Simulation summary

Task: estimate the r²SCAN result for Ca2 N1 Sb1 Zn1 in #11 (+1% biaxial (100) strain at constant perpendicular cell length).
Answer: strain-induced change in total energy 1.700 meV per atom and average in-plane stress (tensile positive) 1.291 GPa

Q: What does MACE-MPA-0 (machine-learned potential) give for Mg2 N1 Y6 in #225 ((001) biaxial strain, ε = -2.4%)?
A: The strain-induced change in total energy is 6.016 meV per atom and the average in-plane stress (tensile positive) is -1.591 GPa.

Q: What does SevenNet-0 (machine-learned potential) give for Co2 Ni2 Pt3 in #107 (uniaxial strain ε = -1.2% along [110])?
A: The strain-induced change in total energy is 0.610 meV per atom and the longitudinal stress in uniaxial tension (+) or compression (−) is -1.218 GPa.

Task: estimate the PET-MAD-S 1.6 (machine-learned potential) result for YPS in #227 (uniaxial strain ε = -0.5% along [110]).
Answer: strain-induced change in total energy 0.273 meV per atom and longitudinal stress in uniaxial tension (+) or compression (−) -1.784 GPa

Task: estimate the Vashishta (force field) result for high tridymite (silicon(IV) oxide) (under +3.6% shear between [1-100] and [0001]).
Answer: strain-induced change in total energy 1.420 meV per atom and σ_shear 0.735 GPa

Task: estimate the r²SCAN result for ordered In0.75Ga0.25As0.5Sb0.5 in #38 ((010) biaxial strain, ε = -2%).
Answer: strain-induced change in total energy 8.027 meV per atom and average in-plane stress (tensile positive) -2.124 GPa

Task: estimate the EAM (force field) result for Mo3 W4 in #166 (+2.4% biaxial (0001) strain at constant perpendicular cell length).
Answer: strain-induced change in total energy 36.73 meV per atom and average in-plane stress (tensile positive) 14.79 GPa

Q: What does r²SCAN give for Ir1 Ru3 Zr2 in #166 (+1.5% biaxial (0001) strain at constant perpendicular cell length)?
A: The strain-induced change in total energy is 12.13 meV per atom and the average in-plane stress (tensile positive) is 7.725 GPa.